Computed values

| crystal | space group | functional | remark | computed lowest direct bandgap [eV] |
|---|---|---|---|---|
| Tm3ScS6 | R3 | DFT (r2SCAN) | 4f levels left out | 2.87 |